Computed values

Al2CTe (space group I-42d) by r2SCAN → largest longitudinal e 0.21 C/m², largest longitudinal d 1.5 pC/N, largest shear d 4.4 pC/N, size of hydrostatic d 0.0 pC/N, largest longitudinal g 12.9 mV m/N, largest thickness coupling k2 0.2 %
Ba2In2O5 (space group Ima2) by r2SCAN → largest longitudinal e 0.41 C/m², largest longitudinal d 5.1 pC/N, largest shear d 10.8 pC/N, size of hydrostatic d 0.5 pC/N, largest longitudinal g 37.6 mV m/N, largest thickness coupling k2 0.8 %
LaCoTeO$_6$ (space group P312, no. 149) by r²SCAN+U → largest longitudinal e 0.41 C/m², largest longitudinal d 4.3 pC/N, largest shear d 10.2 pC/N, size of hydrostatic d 0.0 pC/N, largest longitudinal g 33.5 mV m/N, largest thickness coupling k2 0.5 %
CrVAsO$_6$ (space group P4$_2$nm, no. 102) by r²SCAN+U and HSE06 → largest longitudinal e 0.41 C/m², largest longitudinal d 1.4 pC/N, largest shear d 3.3 pC/N, size of hydrostatic d 0.2 pC/N, largest longitudinal g 9.6 mV m/N, largest thickness coupling k2 0.2 %
NaBaIrH$_6$ (space group F$\bar{4}$3m, no. 216) by r2SCAN → largest longitudinal e 0.57 C/m², largest longitudinal d 22.5 pC/N, largest shear d 39.0 pC/N, size of hydrostatic d 0.0 pC/N, largest longitudinal g 222 mV m/N, largest thickness coupling k2 7.0 %
Ta$_3$SBr$_7$ (space group Cm, no. 8) by r²SCAN+rVV10 and r²SCAN → largest longitudinal e 0.20 C/m², largest longitudinal d 6.1 pC/N, largest shear d 6.8 pC/N, size of hydrostatic d 4.6 pC/N, largest longitudinal g 142 mV m/N, largest thickness coupling k2 2.7 %
FeN (iron mononitride) (space group F$\bar{4}$3m, no. 216) by PBEsol+U → largest longitudinal e 0.57 C/m², largest longitudinal d 3.9 pC/N, largest shear d 6.7 pC/N, size of hydrostatic d 0.0 pC/N, largest longitudinal g 19.7 mV m/N, largest thickness coupling k2 0.6 %
MoCr2Si6 (space group C222) by r2SCAN → largest longitudinal e 0.25 C/m², largest longitudinal d 0.8 pC/N, largest shear d 3.9 pC/N, size of hydrostatic d 0.0 pC/N, largest longitudinal g 1.6 mV m/N, largest thickness coupling k2 0.0 %
AgMg$_2$InS$_4$ (space group Cm, no. 8) by r2SCAN → largest longitudinal e 0.74 C/m², largest longitudinal d 14.5 pC/N, largest shear d 19.7 pC/N, size of hydrostatic d 3.0 pC/N, largest longitudinal g 156 mV m/N, largest thickness coupling k2 7.5 %
Mg$_2$ZnP$_2$ (space group P3m1, no. 156) by r2SCAN → largest longitudinal e 2.10 C/m², largest longitudinal d 24.8 pC/N, largest shear d 31.7 pC/N, size of hydrostatic d 9.6 pC/N, largest longitudinal g 85.2 mV m/N, largest thickness coupling k2 15.1 %
P$_2$Se$_2$O$_9$ (space group Cc, no. 9) by r2SCAN → largest longitudinal e 0.84 C/m², largest longitudinal d 13.5 pC/N, largest shear d 31.3 pC/N, largest longitudinal g 63.5 mV m/N, largest thickness coupling k2 3.8 %, largest shear thickness coupling k2 10.1 %
NbO(PO$_4$) (niobium oxide phosphate) (space group Pna2$_1$, no. 33) by r2SCAN → largest longitudinal e 0.16 C/m², largest longitudinal d 1.7 pC/N, largest shear d 3.8 pC/N, size of hydrostatic d 2.5 pC/N, largest longitudinal g 3.9 mV m/N, largest thickness coupling k2 0.0 %